HSE06 run on MnCr5Si2 (P-4m2, No. 115), neutral antisite Cr on the Si sublattice, 32-atom cell, from the pure elements (remark: doubtful: it includes the strain energy of another functional's geometry) finished: defect formation energy = 3.46 eV
PBEsol run on Ti2C (I4_1/amd, No. 141) finished: lattice parameter a = 6.051 Å, lattice parameter c = 8.534 Å
MACE-MPA-0 (machine-learned potential) run on Ag4RhSc5 (P4/mmm, No. 123) finished: atomic volume = 19.6 Å³ per atom
r2SCAN run on MoVN (P4/nmm, No. 129) finished: atomic volume = 11.1 Å³ per atom
r2SCAN run on Zn2Hg3Cd2Te7 (P1, No. 1), Au dopant on a Hg site (site 3 of 3), 1 in 6 finished: calculated max. energy gap near E_F = 0.388 eV, calculated occupied-unoccupied gap = 0.000 eV
PBEsol run on ZnIr2Sn2 (P-3m1), (11-20) surface, 8.7 Å film finished: surface energy σ = 1.24 J/m²
r2SCAN run on rutile GeO2 (P42/mnm), Pt substituting for Ge, 1 in 8 finished: energy of substitution = 3.73 eV
PBEsol run on AlZn (P4/nmm, No. 129) finished: atomic volume = 15.2 Å³ per atom
GAM run on Bi2SnBa2 (C2/m, No. 12) finished: formation enthalpy = -0.41 eV/atom
optB86b-vdW run on Pd5Pt (010) surface (C2/m, No. 12), 16.5 Å film finished: calculated band gap = 0.00 eV
PBEsol run on CaGe2 (P-3m1, No. 164), Y dopant on a Ca site (7-fold site), 1 in 12 finished: DOS near E_F (about ±0.4 eV) = 0.280 states/eV per atom
r²SCAN+rVV10 run on Fe8Ga (I4/mmm), (110) surface, 17.9 Å film finished: surface energy σ = 2.98 J/m²
r²SCAN+rVV10 run on Ni4Co2FeMn (P-4m2, No. 115), Li dopant on a Mn site, 1 in 4 finished: energy of substitution = 1.16 eV
r²SCAN+D3(BJ) run on Sn2Ti2SSe7 (Cm, No. 8), 2D sheet, 2 layers finished: cleavage energy E_cl = 0.36 J/m²
r2SCAN run on Al (P31m), Pb substituting for Al (site 1 of 4), 1 in 54 finished: energy of substitution = 1.80 eV
HSE06 run on RuCo3Cu4Au (Imm2) finished: net magnetic moment μ = 0.89 μ_B/atom
r2SCAN run on VW3S6Se2 (Imm2, No. 44), P dopant on a S site (next to 3 W), 1 in 12 (remark: doubtful: it includes the strain energy of another functional's geometry) finished: energy of substitution = 1.94 eV
HSE06 run on CuPdBa2N (P4/mmm, No. 123), Cl dopant on a N site, 1 in 6 finished: DOS near E_F (about ±0.4 eV) = 0.197 states/eV per atom
HSEsol run on Hf6PdIn2 (P-62m) finished: DOS near E_F (about ±0.4 eV) = 0.660 states/eV per atom
RS-DDH run on MoKCsOF5 (Imm2, No. 44) finished: net magnetic moment μ = 0.11 μ_B/atom
r2SCAN run on Ga2SrS2Se2 (Cccm, No. 66), neutral antisite S on the Se sublattice, 42-atom cell, from the pure elements finished: defect formation energy = -0.26 eV
HSE06 run on HgLiKF6 (P312, No. 149) (remark: doubtful: the average over energy may be far from the value at the Fermi level itself, and can even change the other way) finished: DOS near E_F (about ±0.4 eV) = 0.567 states/eV per atom
r2SCAN run on Fe5Pt (R-3m), (11-20) surface, 5.8 Å film (remark: not the ground state) finished: average nearest-neighbor distance = 2.402 Å, z_max − z_min of the slab's atomic positions = 4.738 Å, shortest interatomic distance d_min = 2.343 Å
rev-vdW-DF2 run on Rh2IrV (P4/mmm, No. 123), neutral vacant vanadium site, 32-atom cell finished: DOS near E_F (about ±0.4 eV) = 0.817 states/eV per atom